DFT results

ordered Ga0.5Al0.5Sb in P-4m2, nickel on the gallium site, alloy with an ordered atomic arrangement
functional: r2SCAN+rVV10
QTAIM charge of the Ni atom with the defect in the 0 charge state: 0.07 e
QTAIM charge of the Ni atom with the defect in the -1 charge state: 0.05 e
QTAIM charge of the Ni atom with the defect in the -2 charge state: -0.08 e

single Mo adatom on Mn-substituted Al(111) (Mn in 1/4 of the top layer)
functional: transition-state theory on r2SCAN+rVV10
remark: not checked against measurements; the adatom is metastable, as it's lower once it enters or rearranges the surface; the adatom is partly embedded, or the surface buckles under it; the added element's arrangement is assumed; the prefactor is assumed, and may be tenfold off
site-exchange rate per path with a top-layer atom, 25 °C: 1.4e+06 s⁻¹
site-exchange rate per path with a top-layer atom, 100 °C: 3.8e+07 s⁻¹
site-exchange rate per path with a top-layer atom, 250 °C: 1.8e+09 s⁻¹
site-exchange rate per path with a top-layer atom, 400 °C: 1.6e+10 s⁻¹

(101)-oriented alpha-cristobalite SiO2 with 4.9 Q3 Si-OH surface sites per nm², band of the Si-O stretch of O bonded to Ge and Si (mixed with the bend of OH bonded to Ge; Ge-O stretch of O bonded to Ge and Si; 2 modes per cell) at the reacting site before the step Ge-O-H* + HfCl4 → Ge-O-HfCl3* + HCl (earlier: GeCl4 binds at O-H and loses Cl as HCl, then H2O replaces the grafted group's Cl with OH, releasing HCl (three times)), 1.6 nm² supercell
functional: r2SCAN+rVV10
remark: such values missed their lab check in r2SCAN+rVV10
intensity-weighted centroid of the harmonic frequencies: 1123 cm⁻¹
vibrational wavenumber in the harmonic approximation with hydrogen exchanged for deuterium: 988 cm⁻¹

Si at the Σ3 (112)[1-10] symmetric tilt grain boundary (coherent twin) in bcc W, occupying W lattice sites, 2.71 solutes per nm²
functional: PBEsol + spin-orbit coupling + Landauer transport
remark: the same calculation in r2SCAN missed its lab check on pure metals' clean boundaries; may not be converged
impurity-induced excess boundary resistance (resistance × area): 0.48 fΩ m²
areal resistance: 1.67 fΩ m²
average electron reflection coefficient: 56.6 %
Landauer conductance per unit area: 0.3392 ×10¹⁵ S/m²

cubic Y2O3 in Ia-3, Ti on Y's site, on the Y site with 6 O neighbours at a mean 2.28 Å, net spin 1 μB at charge 0 and 2 μB at charge -1
functional: HISS
remark: a lower electronic state was found; the host also self-traps holes; such values missed their lab check
photon energy of vertical emission on hole capture at charge -1, if radiative: 4.33 eV

Si2Cl6* → 2 SiCl3* over Ni–Si-terminated NiSi(111) bearing 1.7 CH2CHCH2 per nm², 1.16 nm² surface supercell
functional: harmonic transition-state theory on r2SCAN+rVV10//rev-vdW-DF2
remark: the same calculation in rev-vdW-DF2 missed its lab check on clean surfaces' barriers; the layer rearranges into a higher form than its reference, and a lower one may exist; DFT didn't follow the whole path; may be too fast, as any rise to the separated fragments isn't counted
log10 of the forward rate constant in s⁻¹ at 200 °C: -2.2
log10 of the forward rate constant in s⁻¹ at 300 °C: 0.3
log10 of the forward rate constant in s⁻¹ at 400 °C: 2.1
log10 of the reactive sticking coefficient at 300 °C, neglecting site blocking by the layer: -11.4

the aqueous cleavage of the Si-O bond of SiF3-OGa(OH)2(H2O) (a cluster model of a silicate of Ga) by HF, 3 further explicit waters, etchant at 1 mol/L, associative path
functional: LC-ωPBE-D3(BJ)/SMD//B3LYP-D4
remark: this method missed its lab check; includes the metal's uptake of water; the metal may hold too few waters; forms with a further bridge, which can be much lower, were left out
G(reactant complex) − G(separated reactants) at 25 °C: -11.3 kJ mol⁻¹
G(TS1) − G(separated reactants) for Si–F formation at 25 °C: 11.2 kJ mol⁻¹
relative free energy ΔG of the adduct IM1 at 25 °C (separated reactants taken as zero): -18.3 kJ mol⁻¹
TS2 free energy referenced to the free reactants (H-transfer step, T = 25 °C): -15.3 kJ mol⁻¹
second-intermediate free energy referenced to the free reactants (adduct, 25 °C): -17.0 kJ mol⁻¹
Gibbs free energy of TS3 (Si-O bond formation) relative to the separated reactants at 25 °C: 4.5 kJ mol⁻¹

Ge in Fd-3m, Ge-site W impurity at the 30-degree Shockley partial dislocation, Burgers vector 1/6⟨112⟩, line along ⟨110⟩, glide plane (111), core structure: glide set, with its core atoms paired along the line, one defect per 16.1 Å of line
functional: r2SCAN
nearest-neighbour distance of W in the bulk, charge state 0: 2.48 angstrom
Lowdin charge of W, bulk defect in charge state 0: 0.54 e
Hirshfeld-projected atomic moment of tungsten in the bulk for defect charge 0: 1.58 μ_B
V_rel in bulk (charge state 0): 4.4 Å^3

amorphous InGaZnO4 with 6.9 OH groups per square nanometer, reaction O-Zr(C5H5)(NMe2)2* + H2O → O-Zr(C5H5)(NMe2)(OH)* + HNMe2 (co-reactant's ligand exchange; following O-H* + ZrCp(NMe2)3 → O-Zr(C5H5)(NMe2)2* + HNMe2; the grafted Zr is bonded to two O of the surface), surface cell area 1.16 nm²
functional: RPBE//r2SCAN+rVV10
remark: not checked against measurements; one patch of a glass that a learned potential made
E_ads before reaction (negative = bound): -0.29 eV
E(separated products) − E(separated reactants): 0.20 eV
reaction energy at the most stable site found, from separated reactants to separated products: -0.89 eV
E_rxn with the gaseous product still adsorbed, relative to the separated reactants: -0.35 eV
E_des of the gaseous product: 0.56 eV

dimerized Si(100) (2×1) with a single F chemisorbed on every dimer atom, one impact of a neutral 75 eV Ar atom, 0° incidence, aimed 0.1 Å from the midpoint of the widest opening between the uppermost atoms, line of flight 1.89 Å from a Si atom lying 1.2 Å beneath the top and 0.15 Å from another Si atom lying 2.5 Å beneath the top, T_slab = 0 K, depths below the topmost host atom (negative above)
functional: r2SCAN molecular dynamics
remark: one trajectory, not a mean
E_kin of the slab at 504.9 fs: 3.53 eV

C on Si's site near the interface of nitrided SiO2 on the polar faces of 4H-SiC, 0.9 Å into the amorphous SiO2 from interface 2, the C face, (000-1), of 4H-SiC against nitrided SiO2, at a site bonded to 1 C + 3 O
functional: r2SCAN
remark: one site in one model; includes a wider rearrangement of the stack; not converged with the cell's size; its depth differs with its charge; the same calculation in HSE06 missed its lab check
effective correlation energy U_eff at charge state +1: -0.30 eV

amorphous InGaO_x (In/Ga = 2/1), In atom (with a share of the trapped electrons; neighbours O at 2.14, 2.24 and 2.30 Å; H at 2.10 Å; nearest metal Ga at 2.62 Å; 1.52 Å from the defect) at an O vacancy holding one H (charge -1; as H on metal; the missing O was bonded to 1 In and 2 Ga; nearest metals In at 1.5 Å, Ga at 2.1 Å, Ga at 2.1 Å, In at 3.2 Å and Ga at 3.4 Å)
functional: r2SCAN
remark: such values missed their lab check, which had only other elements; a learned potential made the glass; the structure isn't a minimum in HSE06; it may ionize in a larger cell; metals trap two of the electrons, and in HSE06 such forms are almost never as stable as charge +1
¹¹⁵In C_Q: -339 MHz
η (EFG): 0.41